We ran HSE06 on N_O in a-InGaZnO4 (cooling rate 3 K/ps) (at an O site originally bonded to Ga at 1.85 Å, Zn at 1.96 Å, In at 2.16 Å, In at 2.38 Å) (remark: a learned potential made the glass; not checked against measurements, and a related check on crystals missed; a single hole may be bound too weakly; one site in one model) and found that its (+1/0) charge transition level below the CBM is 0.85 eV, its (0/−1) charge transition level below the CBM is 1.72 eV, its (+1/0) charge transition level above the VBM is 1.71 eV and its (0/−1) charge transition level above the VBM is 0.83 eV. We ran r2SCAN on substitutional N at the O site in amorphous Ga2O3 (at an O site originally bonded to Ga at 1.86 Å, Ga at 1.89 Å, Ga at 1.96 Å) (remark: a learned potential made the glass; not checked against measurements, and a related check on crystals missed; the RPA puts such levels lower in energy; one site in one model) and found that its (+1/−1) charge transition level below the CBM is 1.59 eV. When interstitial O in amorphous In-Zn oxide (In:Zn = 2:1) (at a site where it rests at charge 0 as a peroxide ion, with O bonded to In at 2.21 Å, In at 2.27 Å, In at 2.27 Å, and O bonded to In at 2.09 Å, In at 2.36 Å, In at 2.64 Å) is calculated with HSE06 (relaxed in HSE06) (remark: a learned potential made the glass; not checked against measurements, and a related check on crystals missed; the RPA puts such levels lower in energy; one site in one model), the (0/−2) charge transition level below the CBM is 0.78 eV. When free-standing hexagonal BN monolayer with one B atom replaced by Zn is calculated with dielectric-dependent range-separated hybrid r²SCAN (remark: the conduction band edge is a weakly bound state; such values missed their lab check), the (+1/0) charge transition level below the CBM is 6.78 eV and the (0/−1) charge transition level below the CBM is 4.70 eV. When an interstitial O2 molecule in amorphous In-Ga-Zn oxide (In:Ga:Zn = 2:1:1) (at a site beside a void where it rests at charge 0 as a triplet O2 molecule, with O bonded to no metal, and O bonded to Zn at 2.49 Å) is calculated with HSE06 (relaxed in HSE06) (remark: a learned potential made the glass; not checked against measurements, and a related check on crystals missed; one site in one model), the (0/−1) charge transition level below the CBM is 0.44 eV. We ran HSE06 on nitrogen substituting for oxygen in amorphous indium gallium zinc oxide (In:Ga:Zn = 3:1:2) (at an O site originally bonded to In at 2.08 Å, In at 2.16 Å, In at 2.20 Å, In at 2.28 Å) (remark: a learned potential made the glass; not checked against measurements, and a related check on crystals missed; the RPA puts such levels lower in energy; one site in one model) and found that its (+1/−1) charge transition level below the CBM is 1.11 eV. We ran HSE06 on self-trapped holes (a peroxide at charge +2) in amorphous In-Ga-Zn oxide (In:Ga:Zn = 2:1:2) (on atoms within a few Å of an O site at the top of the valence band, originally bonded to Zn at 1.98 Å, In at 2.13 Å, In at 2.14 Å) (remark: a learned potential made the glass; not checked against measurements, and a related check on crystals missed; one site in one model) and found that its (+2/0) charge transition level below the CBM is 1.09 eV and its (+2/0) charge transition level above the VBM is 1.29 eV. When oxygen interstitial defect in a-In-Zn-O, In/Zn = 5/1 (at a site where it rests at charge 0 as a peroxide ion, with O bonded to In at 2.12 Å, In at 2.19 Å, and O bonded to In at 2.18 Å, In at 2.42 Å) is calculated with DD-PBE0 (remark: a learned potential made the glass; not checked against measurements, and a related check on crystals missed; a single hole may be bound too weakly; one site in one model), the (0/−1) charge transition level below the CBM is -0.01 eV, the (−1/−2) charge transition level below the CBM is 1.03 eV, the (0/−1) charge transition level above the VBM is 2.62 eV and the (−1/−2) charge transition level above the VBM is 1.57 eV. We ran r2SCAN on N on O's site in amorphous In-Ga oxide (In:Ga = 1:5) (at an O site originally bonded to Ga at 1.84 Å, Ga at 1.90 Å, Ga at 1.98 Å) (remark: a learned potential made the glass; not checked against measurements, and a related check on crystals missed; a single hole may be bound too weakly; one site in one model; includes a lasting rearrangement of the glass) and found that its (0/−1) charge transition level below the CBM is 0.87 eV and its (0/−1) charge transition level above the VBM is 1.22 eV. We ran HSE06 (relaxed in HSE06) on nitrogen substituting for oxygen in amorphous gallium zinc oxide with Ga:Zn = 2:1 (at an O site originally bonded to Ga at 1.85 Å, Ga at 2.03 Å, Zn at 2.12 Å, Zn at 2.15 Å) (remark: a learned potential made the glass; not checked against measurements, and a related check on crystals missed; one site in one model; includes a lasting rearrangement of the glass) and found that its (+1/0) charge transition level below the CBM is 1.02 eV, its (+1/−1) charge transition level above the VBM is 1.63 eV and its (+1/0) charge transition level above the VBM is 1.87 eV. When H interstitial in 10:1:1 (In:Ga:Zn) amorphous In-Ga-Zn oxide (mean over sites) is calculated with HSE06 (remark: a learned potential made the glass; not checked against measurements; the RPA puts such levels lower in energy), the +1/-1 charge-state transition level measured downward from the CBM (non-hydride configurations excluded at -1) is -1.33 eV. We ran HSE06 (relaxed in HSE06) on chlorine substituting for oxygen in amorphous indium gallium zinc oxide (In:Ga:Zn = 1:1:2) (at an O site originally bonded to Ga at 1.90 Å, Zn at 2.08 Å, In at 2.09 Å, Zn at 2.25 Å) (remark: a learned potential made the glass; not checked against measurements; one site in one model; includes a lasting rearrangement of the glass) and found that its (+1/−1) charge transition level below the CBM is -0.47 eV. When oxygen vacancy in amorphous mixed Ga–Zn oxide, metal ratio Ga:Zn = 1:5 (mean over 6 sites with 1 Ga + 2 Zn around the O site) is calculated with HSE06 (remark: a learned potential made the glass; not checked against measurements; the RPA puts such levels lower in energy), the (+2/0) charge transition level below the CBM is 0.43 eV, the thermodynamic transition level ε(+2/0) measured downwards from the CBM, after any downhill hop in each charge state is 0.27 eV and the ε(+2/0) below the CBM, with both charge states at the same site is 0.43 eV. When chlorine substituting for oxygen in amorphous indium zinc oxide with In:Zn = 1:3 (mean over sites) is calculated with DD-PBE0 (remark: a learned potential made the glass; not checked against measurements; some sites trap no further electrons; some of its traps are shallow in r2SCAN, and may ionise in a larger cell), the (+1/−1) charge transition level below the CBM is -1.01 eV. When O interstitial in 1:3:2 (In:Ga:Zn) amorphous In-Ga-Zn oxide (at a site where it rests at charge 0 as a peroxide ion, with O bonded to Ga at 1.87 Å, Zn at 2.07 Å, and O bonded to In at 2.19 Å, In at 2.25 Å) is calculated with HSE06 (remark: a learned potential made the glass; not checked against measurements, and a related check on crystals missed; the RPA puts such levels lower in energy; one site in one model), the (0/−2) charge transition level below the CBM is 1.27 eV. When a peroxide-type STH defect (q = +2) in a-In2O3 (on atoms within a few Å of an O site at the top of the valence band, originally bonded to In at 2.06 Å, In at 2.12 Å, In at 2.35 Å) is calculated with HSE06 (remark: a learned potential made the glass; not checked against measurements, and a related check on crystals missed; one site in one model), the (+2/0) charge transition level below the CBM is 0.74 eV and the (+2/0) charge transition level above the VBM is 1.24 eV.